{"formula": "monoclinic In₄(P₂S₆)₃", "sg": "P2₁/c, No. 14", "xc": "r²SCAN + SOC", "valence spin splitting [meV]": 0.00, "valence spin splitting coefficient α [eV Å]": 0.00, "conduction spin splitting [meV]": 0.00, "conduction spin splitting coefficient α [eV Å]": 0.00}
{"formula": "monoclinic BaCu(SeO₃)₂", "sg": "P2₁/c, No. 14", "xc": "r2SCAN", "electron mass (at 2° from the normal to the ab plane) [m_e]": 25, "electron mass (along b) [m_e]": 29}
{"formula": "PtZn2", "sg": "Cmcm", "xc": "r2SCAN", "interband ε2 (0.5 eV)": 76, "interband ε2 (0.75 eV)": 45, "interband ε2 (1 eV)": 30, "interband ε2 (1.25 eV)": 25, "interband ε2 (1.5 eV)": 20, "interband ε2 (2 eV)": 12}
{"formula": "monoclinic PdAu₂Zn₆", "sg": "C2/m, No. 12", "xc": "r2SCAN", "absorption of a small sphere in water (400 to 700 nm) [μm²/μm³]": 14, "absorption of a small sphere in water (700 to 1350 nm) [μm²/μm³]": 3.5}
{"formula": "Fe2Zn11", "sg": "I-43m", "xc": "r2SCAN", "formation energy [eV per atom]": 0.00}
{"formula": "tetragonal La₈Po₃O₈Se", "sg": "P4/mmm, No. 123", "xc": "r2SCAN", "nearest neighbours (La–O) [Å]": 2.39, "nearest neighbours (La–Se) [Å]": 3.51, "nearest neighbours (La–Po) [Å]": 3.63}
{"formula": "monoclinic Tl₂ScNpSe₄", "sg": "P2/m, No. 10", "xc": "r²SCAN+rVV10", "nearest neighbours (Sc–Se) [Å]": 2.75, "nearest neighbours (Np–Se) [Å]": 2.90, "nearest neighbours (Tl–Se) [Å]": 3.22}
{"formula": "monoclinic Ca₂ZnSi", "sg": "P2₁/m, No. 11", "xc": "r2SCAN", "elastic constant (C11) [GPa]": 83.3, "elastic constant (C12) [GPa]": 27.6, "elastic constant (C13) [GPa]": 21.9, "elastic constant (C22) [GPa]": 101, "elastic constant (C23) [GPa]": 32.1, "elastic constant (C33) [GPa]": 65.3}
{"formula": "orthorhombic Mg₆AgSn₅", "sg": "Cmmm, No. 65", "xc": "r2SCAN", "states at the Fermi level [per eV per atom]": 0.33}
{"formula": "K3PdF6", "sg": "P21/c", "xc": "r²SCAN shifted to the HSE06 gap", "refractive index at 589 nm (along b)": 1.52, "refractive index at 589 nm (nearly perpendicular to the bc plane)": 1.53, "refractive index at 589 nm (at 8° from c)": 1.54}
{"formula": "Mn3Fe(PO4)4", "sg": "Cm", "xc": "r²SCAN+U", "nearest neighbours (P–O) [Å]": 1.51, "nearest neighbours (Mn–O) [Å]": 1.86, "nearest neighbours (Fe–O) [Å]": 1.92}
{"formula": "monoclinic MgCuSi", "sg": "C2/m, No. 12", "xc": "r2SCAN", "absorption of a small sphere in water (400 to 700 nm) [μm²/μm³]": 11, "absorption of a small sphere in water (700 to 1350 nm) [μm²/μm³]": 5.9}